Relaxed structures from a DFT study of these cases:
- Pt on Si's site with added H near the interface of SiO2 on Si(001) (model 3)
- Pt on Si's site near the interface of SiO2 on Si(001) (model 3)

They can include metastable forms and reference structures, such as a clean host or a free molecule. Learned potentials proposed many of the starting structures, and made any amorphous part.

A periodic cell (H6O69PtSi132, charge -1, net moment 1 μB), relaxed in HSE06:
208
Lattice="10.8886 0 0 0 10.8886 0 0.5359 0.1607 30.0152" pbc="T T T"
O 2.839 8.161 0.176
O 8.336 2.683 0.273
Si 4.422 4.105 0.647
Si 1.684 7.074 0.634
Si 1.309 1.251 0.735
Si 3.953 9.285 0.654
Si 7.262 1.544 0.794
Si 7.482 7.353 0.8
Si 9.165 9.082 0.762
Si 9.453 3.748 0.858
Si 2.847 5.391 1.875
Si 8.346 5.489 1.996
Si 0.111 8.179 1.985
Si 5.601 8.179 1.964
Si 2.841 10.882 1.995
Si 5.686 2.747 2.064
Si 8.314 10.819 2.111
Si 0.067 2.585 2.19
Si 4.245 1.352 3.34
Si 1.514 4.053 3.336
Si 4.248 6.732 3.286
Si 7.002 4.126 3.412
Si 9.74 6.759 3.394
Si 1.474 9.527 3.37
Si 6.864 9.534 3.425
Si 9.652 1.232 3.53
Si 2.876 2.701 4.705
Si 0.187 5.397 4.748
Si 5.579 5.424 4.734
Si 2.872 8.114 4.653
Si 8.3 8.13 4.701
Si 8.311 2.698 4.769
Si 0.16 10.809 4.828
Si 5.551 10.895 4.775
Si 1.523 1.335 6.096
Si 6.936 1.352 6.12
Si 9.705 4.033 6.103
Si 4.229 4.053 6.089
Si 1.542 6.773 6.081
Si 6.955 6.771 6.082
Si 4.197 9.477 6.07
Si 9.649 9.456 6.121
Si 8.321 5.393 7.431
Si 0.147 8.102 7.444
Si 5.577 8.123 7.426
Si 2.855 10.841 7.44
Si 0.162 2.674 7.469
Si 5.582 2.705 7.462
Si 2.881 5.413 7.46
Si 8.302 10.854 7.459
Si 4.218 1.32 8.781
Si 9.669 1.323 8.827
Si 1.529 4.034 8.815
Si 6.964 4.051 8.814
Si 9.693 6.729 8.797
Si 4.24 6.772 8.832
Si 1.49 9.482 8.8
Si 6.93 9.47 8.788
Si 8.301 8.083 10.115
Si 5.553 10.831 10.113
Si 2.906 2.684 10.171
Si 8.303 2.684 10.192
Si 5.615 5.406 10.18
Si 11.043 5.371 10.165
Si 2.852 8.139 10.176
Si 11.032 10.836 10.169
Si 1.534 1.315 11.501
Si 6.882 1.283 11.47
Si 1.532 6.716 11.522
Si 6.98 6.749 11.55
Si 9.652 9.426 11.464
Si 4.194 9.537 11.529
Si 4.313 4.007 11.552
Si 9.659 4.07 11.555
Si 11.071 2.685 12.824
Si 10.976 8.04 12.819
Si 5.586 8.162 12.812
Si 8.232 10.768 12.756
Si 5.68 2.64 12.948
Si 2.967 5.399 12.88
Si 2.859 10.9 12.942
Si 8.282 5.364 12.987
Si 9.563 1.308 13.992
Si 1.427 9.42 14.091
Si 1.567 4.048 14.189
Si 4.326 6.822 14.234
Si 6.877 9.503 14.229
Si 4.209 1.412 14.34
Pt 6.745 4.21 14.326
Si 9.633 6.772 14.29
Si 8.236 2.71 15.316
Si 10.856 10.75 15.347
Si 11.084 5.388 15.529
Si 2.81 8.142 15.492
Si 8.241 8.184 15.621
Si 5.555 10.889 15.632
Si 3.061 3.019 15.728
Si 5.85 5.804 15.814
O 1.017 0.87 16.088
Si 9.988 3.642 16.615
Si 7.23 1.197 16.826
Si 4.198 4.686 16.906
Si 1.749 6.553 16.864
Si 3.983 9.623 16.855
Si 9.354 9.784 16.85
Si 0.752 2.054 17.158
O 2.265 2.652 17.177
Si 6.899 7.257 17.33
O 8.327 10.972 17.355
O 2.934 5.601 17.463
H 3.051 10.575 17.521
H 9.555 4.047 17.967
O 6.748 2.079 18.117
O 1.012 7.26 18.134
O 4.924 4.019 18.216
O 9.924 9.032 18.2
Si 5.362 8.631 18.414
O 11.134 1.338 18.524
Si 6.278 3.436 18.855
O 7.491 4.52 18.916
Si 10.571 7.719 18.903
O 9.538 6.463 18.953
Si 7.956 6.074 19.137
O 5.909 9.932 19.275
O 4.778 7.596 19.568
Si 10.892 1.308 20.108
O 5.873 3.064 20.368
O 11.021 8.18 20.393
O 9.313 1.256 20.523
O 0.67 2.646 20.686
O 7.734 6.346 20.745
O 0.665 10.826 20.688
Si 5.62 10.457 20.774
O 4.595 0.809 20.858
O 3.266 3.035 21.007
Si 4.71 2.377 21.236
Si 4.587 7.711 21.169
Si 10.905 9.486 21.329
O 1.587 5.009 21.425
O 7.016 10.968 21.385
O 3.063 7.3 21.514
Si 8.58 0.304 21.617
Si 1.789 3.389 21.564
O 4.951 9.232 21.607
O 9.327 9.759 21.592
O 5.539 6.716 22.009
Si 7.033 6.137 22.186
Si 2.334 6.117 22.332
O 6.991 4.581 22.659
O 0.752 9.214 22.736
O 5.195 2.578 22.77
O 8.749 0.961 23.078
O 1.544 2.853 23.066
O 3.46 5.282 23.141
O 1.341 6.757 23.426
O 7.756 6.971 23.376
Si 6.202 3.525 23.605
H 1.997 3.265 23.805
Si 0.672 8.135 23.927
O 10.042 7.811 24.296
O 7.196 2.568 24.445
Si 8.082 1.217 24.513
O 5.336 4.377 24.678
Si 3.916 5.13 24.667
Si 8.614 7.244 24.715
O 7.178 10.815 24.947
O 1.405 8.72 25.224
O 2.746 4.213 25.327
O 4.044 6.576 25.354
O 9.304 1.453 25.543
O 8.78 5.847 25.535
O 7.954 8.377 25.677
O 5.441 8.825 25.755
Si 6.882 9.561 25.939
H 2.875 10.648 25.926
O 0.763 2.677 26.177
Si 4.536 7.66 26.447
Si 2.159 9.473 26.434
Si 2.039 3.56 26.623
Si 10.156 2.236 26.659
O 9.373 3.623 26.995
Si 8.989 5.202 27.004
O 3.234 8.405 27.056
O 3.132 2.619 27.341
O 5.316 4.133 27.434
O 6.927 10.179 27.441
O 1.08 9.961 27.539
O 1.625 4.764 27.602
O 5.379 6.819 27.557
O 10.193 6.024 27.739
O 5.368 1.429 27.776
O 7.605 5.379 27.81
O 10.346 1.182 27.881
Si 4.577 2.813 28.031
Si 6.027 5.436 28.109
Si 6.156 0.216 28.52
Si 0.588 5.505 28.589
Si 11.024 10.761 28.578
O 9.934 9.731 29.201
O 1.403 6.688 29.323
O 5.116 10.168 29.333
H 7.736 7.266 29.384
O 7.221 0.913 29.502
O 4.413 3.122 29.609
O 10.921 4.423 29.638
O 5.789 5.337 29.714
H 2.406 2.348 29.778
O 0.975 0.334 29.872

A periodic cell (H6O69PtSi132, charge -2), relaxed in HSE06:
208
Lattice="10.8886 0 0 0 10.8886 0 0.5359 0.1607 30.0152" pbc="T T T"
O 2.839 8.182 0.155
O 8.339 2.701 0.255
Si 4.423 4.113 0.641
Si 1.685 7.094 0.619
Si 3.953 9.302 0.648
Si 1.312 1.269 0.727
Si 7.27 1.559 0.782
Si 7.483 7.373 0.793
Si 9.17 9.098 0.759
Si 9.448 3.769 0.852
Si 2.849 5.412 1.859
Si 2.845 0.014 1.986
Si 8.343 5.51 1.991
Si 0.117 8.199 1.977
Si 5.602 8.201 1.958
Si 5.693 2.762 2.052
Si 8.323 10.841 2.102
Si 0.07 2.608 2.178
Si 4.253 1.374 3.326
Si 1.52 4.079 3.321
Si 4.247 6.755 3.277
Si 6.995 4.149 3.405
Si 9.744 6.781 3.383
Si 1.475 9.553 3.363
Si 6.87 9.559 3.413
Si 9.656 1.259 3.525
Si 2.874 8.141 4.647
Si 2.893 2.735 4.684
Si 0.194 5.424 4.735
Si 5.575 5.451 4.731
Si 8.308 8.158 4.689
Si 5.559 0.034 4.762
Si 8.31 2.729 4.755
Si 0.169 10.84 4.826
Si 1.547 1.378 6.074
Si 6.94 1.381 6.108
Si 4.229 4.079 6.094
Si 9.706 4.067 6.083
Si 1.543 6.8 6.075
Si 6.962 6.801 6.068
Si 4.207 9.507 6.056
Si 9.654 9.482 6.115
Si 0.173 2.713 7.433
Si 8.337 5.436 7.419
Si 0.153 8.132 7.443
Si 5.587 8.154 7.411
Si 2.882 10.891 7.422
Si 8.305 10.883 7.449
Si 5.602 2.738 7.461
Si 2.867 5.437 7.463
Si 9.709 1.347 8.786
Si 4.235 1.364 8.787
Si 1.476 4.081 8.82
Si 7.001 4.083 8.802
Si 4.25 6.798 8.806
Si 9.684 6.779 8.81
Si 1.51 9.537 8.765
Si 6.931 9.506 8.782
Si 2.874 2.729 10.133
Si 5.636 5.439 10.148
Si 8.289 8.133 10.136
Si 2.874 8.197 10.122
Si 5.589 10.881 10.124
Si 8.394 2.725 10.15
Si 11.003 5.424 10.208
Si 11.048 10.862 10.151
Si 7.02 1.314 11.414
Si 1.536 1.339 11.491
Si 4.309 4.031 11.47
Si 1.532 6.826 11.476
Si 9.672 9.474 11.478
Si 4.216 9.557 11.511
Si 9.64 4.101 11.638
Si 6.995 6.755 11.556
Si 5.694 2.64 12.762
Si 3.02 5.538 12.761
Si 10.962 8.073 12.848
Si 5.616 8.199 12.813
Si 8.348 10.863 12.814
Si 0.263 2.739 12.862
Si 2.832 10.865 12.917
Si 8.08 5.281 13.065
Si 4.363 1.308 14.136
Si 9.648 1.417 14.136
Si 1.816 4.101 14.098
Si 9.626 6.675 14.237
Si 1.385 9.475 14.174
Si 6.968 9.511 14.203
Si 4.254 6.946 14.254
Pt 6.483 4.1 14.426
Si 4.021 3.438 15.037
Si 8.234 2.785 15.437
Si 0.287 5.328 15.437
Si 10.995 10.933 15.485
Si 5.889 5.923 15.599
Si 2.775 8.199 15.556
Si 8.326 8.164 15.593
Si 5.662 10.905 15.591
O 1.216 1.037 16.234
Si 10.076 3.662 16.649
Si 1.744 6.492 16.838
Si 4.046 9.687 16.826
Si 7.329 1.182 16.857
Si 9.438 9.797 16.883
Si 3.448 3.897 17.23
Si 0.876 2.195 17.331
Si 6.892 7.233 17.294
O 2.885 5.436 17.372
O 8.333 10.88 17.441
H 3.179 10.659 17.55
O 2.279 2.892 17.817
H 9.708 4.213 17.974
O 6.708 1.992 18.16
O 4.8 3.884 18.154
O 1.017 7.118 18.169
O 9.994 8.974 18.202
Si 5.374 8.626 18.384
O 11.102 1.348 18.572
Si 6.187 3.373 18.802
O 7.373 4.493 18.836
O 9.498 6.42 18.949
Si 10.578 7.634 18.901
Si 7.91 6.022 19.084
O 5.951 9.88 19.302
O 4.747 7.586 19.526
Si 10.849 1.257 20.14
O 5.8 3.076 20.348
O 11.007 8.095 20.406
O 9.266 1.183 20.539
O 7.696 6.279 20.703
O 0.625 10.76 20.687
O 4.596 0.775 20.842
O 0.602 2.571 20.802
Si 5.607 10.411 20.78
O 3.216 2.962 21.044
Si 4.553 7.677 21.124
Si 4.683 2.341 21.23
Si 10.878 9.413 21.32
O 1.556 4.946 21.46
O 3.035 7.237 21.474
O 6.983 10.9 21.459
Si 8.556 0.227 21.638
Si 1.75 3.326 21.621
O 4.891 9.196 21.593
O 9.299 9.679 21.6
O 5.514 6.691 21.971
Si 7.004 6.103 22.145
Si 2.322 6.071 22.326
O 6.967 4.554 22.639
O 0.738 9.166 22.729
O 5.189 2.536 22.762
O 8.77 0.892 23.093
O 1.544 2.825 23.142
O 3.466 5.255 23.132
O 7.73 6.939 23.342
O 1.351 6.722 23.437
Si 6.193 3.492 23.586
H 2.011 3.263 23.856
Si 0.657 8.093 23.92
O 10.024 7.758 24.268
O 7.208 2.547 24.416
Si 8.09 1.196 24.509
O 5.332 4.337 24.67
Si 3.925 5.113 24.656
Si 8.585 7.214 24.682
O 7.173 10.81 24.957
O 1.363 8.685 25.231
O 2.747 4.22 25.333
O 4.068 6.564 25.333
O 9.308 1.451 25.543
O 8.747 5.824 25.515
O 7.936 8.357 25.643
O 5.43 8.828 25.755
Si 6.879 9.549 25.936
H 2.861 10.61 25.881
O 0.766 2.686 26.185
Si 4.535 7.65 26.434
Si 2.143 9.449 26.417
Si 2.045 3.564 26.63
Si 10.158 2.238 26.657
O 9.367 3.62 26.988
Si 8.987 5.2 26.989
O 3.22 8.381 27.034
O 3.144 2.618 27.333
O 5.33 4.134 27.424
O 6.934 10.163 27.44
O 5.382 6.818 27.546
O 1.086 9.966 27.529
O 1.639 4.768 27.611
O 10.205 6.027 27.695
O 5.384 1.432 27.76
O 7.614 5.386 27.811
O 10.35 1.184 27.877
Si 4.591 2.813 28.023
Si 6.034 5.439 28.105
Si 6.167 0.218 28.513
Si 0.589 5.523 28.576
Si 11.033 10.765 28.574
O 9.941 9.736 29.191
O 1.397 6.712 29.304
O 5.118 10.182 29.323
H 7.739 7.292 29.375
O 7.234 0.921 29.486
O 4.423 3.126 29.598
O 10.906 4.451 29.623
O 5.791 5.345 29.705
H 2.401 2.364 29.76
O 0.987 0.343 29.86

A periodic cell (H6O69PtSi132, charge -2), relaxed in HSE06:
208
Lattice="10.8886 0 0 0 10.8886 0 0.5359 0.1607 30.0152" pbc="T T T"
O 2.821 8.183 0.164
O 8.318 2.703 0.262
Si 4.406 4.117 0.648
Si 1.668 7.093 0.627
Si 3.937 9.306 0.646
Si 1.292 1.279 0.732
Si 7.248 1.561 0.788
Si 7.464 7.381 0.791
Si 9.152 9.104 0.76
Si 9.431 3.77 0.854
Si 2.829 5.411 1.869
Si 2.826 0.02 1.984
Si 8.325 5.516 1.984
Si 0.096 8.2 1.98
Si 5.583 8.204 1.96
Si 5.672 2.764 2.062
Si 8.3 10.842 2.108
Si 0.046 2.61 2.187
Si 4.225 1.378 3.337
Si 1.493 4.079 3.333
Si 4.228 6.76 3.28
Si 6.98 4.158 3.402
Si 9.719 6.784 3.388
Si 1.456 9.557 3.361
Si 6.844 9.562 3.421
Si 9.629 1.262 3.531
Si 2.853 8.146 4.647
Si 2.857 2.729 4.702
Si 0.166 5.426 4.745
Si 5.557 5.452 4.73
Si 8.281 8.158 4.697
Si 5.531 0.036 4.771
Si 8.289 2.74 4.759
Si 0.143 10.838 4.823
Si 1.503 1.365 6.096
Si 6.907 1.402 6.104
Si 4.203 4.087 6.088
Si 9.682 4.067 6.103
Si 1.52 6.808 6.074
Si 6.935 6.8 6.078
Si 4.174 9.509 6.068
Si 9.628 9.489 6.116
Si 8.302 5.43 7.435
Si 11.017 8.137 7.441
Si 5.556 8.154 7.418
Si 2.836 10.874 7.446
Si 8.28 10.91 7.433
Si 0.14 2.706 7.466
Si 5.554 2.742 7.464
Si 2.85 5.447 7.458
Si 6.904 9.54 8.747
Si 4.184 1.366 8.792
Si 9.651 1.353 8.826
Si 1.491 4.072 8.819
Si 6.942 4.085 8.815
Si 4.216 6.803 8.823
Si 9.673 6.775 8.8
Si 1.47 9.514 8.807
Si 8.287 8.185 10.065
Si 5.531 10.871 10.105
Si 2.866 2.733 10.183
Si 8.283 2.709 10.186
Si 5.593 5.449 10.176
Si 11.003 5.399 10.181
Si 2.832 8.164 10.178
Si 11.015 10.871 10.181
Si 6.869 1.307 11.467
Si 1.487 1.367 11.53
Si 1.517 6.734 11.529
Si 6.963 6.873 11.464
Si 9.633 9.47 11.485
Si 4.162 9.585 11.52
Si 4.307 4.027 11.551
Si 9.585 4.118 11.573
Si 10.954 8.049 12.826
Si 5.566 8.222 12.795
Si 8.224 10.821 12.793
Si 5.713 2.703 12.929
Si 10.994 2.721 12.863
Si 2.969 5.423 12.891
Si 8.137 5.478 12.903
Si 2.839 10.938 12.95
Si 9.519 1.343 14.102
Si 1.414 9.429 14.094
Si 1.565 4.046 14.191
Si 4.354 6.856 14.233
Si 6.881 9.514 14.243
Si 4.273 1.413 14.321
Pt 6.916 4.13 14.322
Si 9.6 6.74 14.269
Si 10.847 10.749 15.362
Si 11.061 5.352 15.544
Si 2.805 8.144 15.482
Si 8.199 2.646 15.578
Si 8.252 8.162 15.614
Si 3.096 2.983 15.689
Si 5.936 5.77 15.677
Si 5.595 10.9 15.675
O 1.044 0.834 16.107
Si 10.042 3.597 16.722
Si 4.298 4.638 16.8
Si 1.791 6.502 16.841
Si 3.995 9.61 16.843
Si 9.392 9.711 16.877
Si 7.302 1.077 16.99
Si 0.827 2.028 17.174
O 2.35 2.602 17.162
Si 6.902 7.192 17.299
O 3.038 5.573 17.354
O 8.327 10.786 17.529
H 3.089 10.543 17.57
O 5.01 3.946 18.109
H 9.768 4.028 18.111
O 1.098 7.11 18.197
O 10.053 8.928 18.167
O 6.774 1.938 18.298
Si 5.371 8.578 18.383
O 0.351 1.296 18.554
Si 6.312 3.381 18.855
O 7.54 4.454 18.911
Si 10.644 7.621 18.909
O 9.567 6.405 18.972
Si 7.978 6.02 19.108
O 5.917 9.88 19.258
O 4.77 7.564 19.557
Si 10.921 1.258 20.115
O 5.824 3.145 20.38
O 11.058 8.115 20.407
O 9.332 1.19 20.497
O 0.643 2.602 20.749
O 7.725 6.31 20.72
Si 5.627 10.432 20.739
O 0.685 10.777 20.711
O 4.636 0.811 20.82
O 3.239 2.984 21.037
Si 4.708 2.372 21.228
Si 4.582 7.699 21.15
Si 10.921 9.429 21.325
O 1.583 4.977 21.447
O 7.028 10.914 21.372
O 3.062 7.275 21.516
Si 8.593 0.247 21.591
Si 1.771 3.356 21.597
O 4.926 9.228 21.584
O 9.34 9.7 21.583
O 5.543 6.722 22.008
Si 7.032 6.126 22.16
Si 2.342 6.091 22.334
O 6.987 4.577 22.658
O 0.753 9.172 22.747
O 5.199 2.554 22.768
O 8.761 0.917 23.052
O 1.536 2.849 23.113
O 3.479 5.261 23.138
O 1.36 6.724 23.447
O 7.768 6.962 23.351
Si 6.206 3.509 23.591
H 2.003 3.275 23.835
Si 0.678 8.099 23.937
O 10.051 7.768 24.314
O 7.218 2.555 24.416
Si 8.099 1.202 24.482
O 5.343 4.347 24.681
Si 3.933 5.119 24.664
Si 8.604 7.227 24.702
O 7.189 10.811 24.939
O 1.402 8.695 25.237
O 2.753 4.223 25.336
O 4.069 6.568 25.346
O 9.323 1.449 25.511
O 8.742 5.83 25.529
O 7.95 8.37 25.66
O 5.441 8.83 25.747
Si 6.886 9.56 25.929
H 2.872 10.632 25.918
O 0.765 2.689 26.173
Si 4.547 7.657 26.438
Si 2.16 9.459 26.435
Si 10.158 2.234 26.638
Si 2.04 3.568 26.626
O 9.362 3.613 26.979
Si 8.979 5.192 26.995
O 3.241 8.394 27.051
O 3.13 2.62 27.341
O 5.312 4.141 27.433
O 6.926 10.182 27.431
O 5.395 6.825 27.55
O 1.087 9.956 27.542
O 1.627 4.77 27.609
O 10.192 6.02 27.708
O 5.369 1.438 27.766
O 7.608 5.367 27.824
O 10.345 1.177 27.857
Si 4.576 2.818 28.03
Si 6.028 5.439 28.112
Si 6.153 0.222 28.512
Si 0.579 5.516 28.582
Si 11.024 10.767 28.571
O 9.929 9.744 29.194
O 1.385 6.706 29.312
O 5.107 10.178 29.319
H 7.716 7.302 29.373
O 7.216 0.922 29.493
O 4.408 3.129 29.605
O 10.899 4.44 29.627
O 5.776 5.348 29.713
H 2.381 2.383 29.775
O 0.971 0.358 29.858

A periodic cell (H6O69PtSi132, charge +2), relaxed in HSE06:
208
Lattice="10.8886 0 0 0 10.8886 0 0.5359 0.1607 30.0152" pbc="T T T"
O 2.828 8.18 0.19
O 8.33 2.7 0.285
Si 4.417 4.11 0.626
Si 1.674 7.087 0.613
Si 3.946 9.305 0.64
Si 1.297 1.264 0.713
Si 9.155 9.092 0.748
Si 7.258 1.554 0.778
Si 9.448 3.767 0.85
Si 7.47 7.364 0.789
Si 2.842 5.406 1.867
Si 2.833 0.017 1.987
Si 8.332 5.507 1.998
Si 0.1 8.194 1.982
Si 5.593 8.195 1.96
Si 5.681 2.761 2.064
Si 8.312 10.832 2.107
Si 0.068 2.603 2.183
Si 4.235 1.375 3.331
Si 1.505 4.078 3.323
Si 4.233 6.755 3.272
Si 6.986 4.15 3.411
Si 9.727 6.78 3.389
Si 1.465 9.55 3.354
Si 6.853 9.555 3.413
Si 9.645 1.256 3.516
Si 2.861 8.14 4.65
Si 2.866 2.728 4.698
Si 0.178 5.421 4.742
Si 5.561 5.459 4.736
Si 8.287 8.156 4.699
Si 5.541 0.03 4.769
Si 8.306 2.719 4.767
Si 0.152 10.832 4.824
Si 1.515 1.362 6.086
Si 6.925 1.375 6.11
Si 4.209 4.086 6.082
Si 9.699 4.061 6.096
Si 1.528 6.802 6.072
Si 6.939 6.81 6.082
Si 4.187 9.506 6.062
Si 9.639 9.481 6.112
Si 5.571 2.737 7.447
Si 8.308 5.423 7.418
Si 0.136 8.132 7.44
Si 5.561 8.168 7.439
Si 2.846 10.87 7.439
Si 0.156 2.7 7.468
Si 2.859 5.447 7.461
Si 8.293 10.88 7.461
Si 9.669 1.344 8.818
Si 4.213 1.361 8.767
Si 1.512 4.064 8.823
Si 6.952 4.08 8.793
Si 4.221 6.808 8.823
Si 9.671 6.76 8.781
Si 1.481 9.511 8.791
Si 6.921 9.517 8.805
Si 8.299 8.116 10.116
Si 5.541 10.907 10.133
Si 2.896 2.706 10.167
Si 8.293 2.718 10.173
Si 5.601 5.432 10.159
Si 11.014 5.416 10.166
Si 2.838 8.175 10.175
Si 11.024 10.86 10.173
Si 1.528 1.344 11.495
Si 6.923 1.342 11.501
Si 4.294 4.066 11.543
Si 1.507 6.751 11.51
Si 6.931 6.795 11.53
Si 9.643 9.453 11.466
Si 4.186 9.587 11.508
Si 9.652 4.059 11.551
Si 11.071 2.704 12.838
Si 10.966 8.067 12.825
Si 5.573 8.227 12.8
Si 8.221 10.78 12.78
Si 2.917 5.423 12.873
Si 2.863 10.936 12.932
Si 5.622 2.689 12.963
Si 8.296 5.455 12.951
Si 9.619 1.267 13.982
Si 1.445 9.44 14.088
Si 1.561 4.051 14.205
Si 4.26 6.891 14.157
Pt 6.897 4.188 14.335
Si 6.882 9.506 14.25
Si 4.214 1.406 14.396
Si 9.653 6.795 14.353
Si 8.335 2.626 15.382
Si 10.886 10.736 15.392
Si 2.803 8.171 15.524
Si 11.099 5.383 15.563
Si 8.242 8.189 15.649
Si 3.024 2.987 15.748
Si 5.784 5.857 15.658
Si 5.565 10.871 15.666
O 1.038 0.889 16.091
Si 10.035 3.644 16.676
Si 4.223 4.634 16.845
Si 7.232 1.143 16.891
Si 1.777 6.553 16.885
Si 3.989 9.623 16.892
Si 9.388 9.759 16.899
Si 0.769 2.023 17.221
O 2.271 2.653 17.213
Si 6.919 7.165 17.304
O 3.025 5.622 17.385
O 8.352 10.941 17.381
H 3.065 10.57 17.57
H 9.533 4.025 18.003
O 5.04 4.037 18.103
O 6.775 2.048 18.151
O 1.053 7.207 18.174
O 9.98 8.99 18.206
Si 5.354 8.564 18.424
O 11.131 1.272 18.537
Si 6.315 3.423 18.874
O 7.55 4.478 18.916
O 9.556 6.447 18.946
Si 10.613 7.686 18.952
Si 7.992 6.028 19.175
O 5.954 9.856 19.239
O 4.771 7.529 19.546
Si 10.899 1.267 20.144
O 5.827 3.1 20.351
O 11.053 8.153 20.423
O 9.319 1.209 20.525
O 0.672 2.628 20.66
O 7.731 6.326 20.748
Si 5.642 10.418 20.744
O 0.689 10.793 20.708
O 4.645 0.792 20.767
O 3.252 2.977 21.004
Si 4.703 2.344 21.232
Si 4.567 7.672 21.163
O 1.59 4.978 21.416
Si 10.934 9.46 21.376
O 7.037 10.904 21.355
O 3.046 7.264 21.489
O 4.927 9.206 21.547
Si 8.592 0.258 21.636
Si 1.781 3.36 21.572
O 9.352 9.721 21.606
O 5.535 6.694 21.987
Si 7.022 6.111 22.203
Si 2.328 6.086 22.336
O 6.974 4.551 22.641
O 5.215 2.522 22.751
O 0.783 9.191 22.772
O 8.744 0.933 23.081
O 1.521 2.816 23.062
O 3.466 5.262 23.132
O 1.34 6.727 23.428
O 7.736 6.951 23.381
Si 6.199 3.49 23.603
H 1.951 3.224 23.817
Si 0.669 8.096 23.954
O 10.027 7.779 24.267
O 7.203 2.549 24.441
Si 8.084 1.197 24.523
O 5.322 4.335 24.666
Si 3.913 5.109 24.665
Si 8.604 7.225 24.72
O 7.178 10.799 24.949
O 2.734 4.202 25.32
O 1.374 8.658 25.272
O 4.057 6.554 25.352
O 9.306 1.438 25.549
O 8.765 5.825 25.534
O 7.956 8.361 25.681
O 5.441 8.813 25.747
Si 6.882 9.545 25.938
H 2.855 10.614 25.895
O 0.761 2.671 26.177
Si 4.54 7.648 26.441
Si 2.157 9.447 26.442
Si 2.035 3.554 26.621
Si 10.156 2.23 26.658
O 9.372 3.612 27.008
Si 8.985 5.19 27.004
O 3.242 8.39 27.063
O 3.13 2.616 27.346
O 5.314 4.137 27.438
O 6.925 10.166 27.444
O 1.627 4.757 27.609
O 5.387 6.821 27.561
O 1.102 9.955 27.566
O 10.189 6.022 27.732
O 5.377 1.436 27.773
O 7.612 5.372 27.831
O 10.351 1.182 27.891
Si 4.577 2.813 28.022
Si 6.032 5.439 28.104
Si 6.159 0.218 28.505
Si 0.587 5.513 28.572
Si 11.027 10.761 28.575
O 9.928 9.732 29.199
O 1.398 6.701 29.314
O 5.112 10.185 29.337
H 7.719 7.27 29.378
O 7.219 0.91 29.507
O 4.412 3.115 29.612
H 2.387 2.358 29.75
O 10.924 4.453 29.655
O 5.786 5.345 29.718
O 0.951 0.329 29.899
